DFT results

amorphous form of InGaZnO4, O atom (bonded to 3 In and 1 Zn; 3.53 Å from the defect) at interstitial H (charge -1; as H on metal; nearest metals Zn at 1.7 Å, In at 1.9 Å, Zn at 2.7 Å, In at 2.9 Å and Ga at 3.3 Å) / LAK on r2SCAN geometries (remark: such values missed their lab check; a learned potential made the glass; usually not the lowest form at this charge; includes a lasting rearrangement of the glass) / nuclear quadrupole coupling constant C_Q of ¹⁷O -1.71 MHz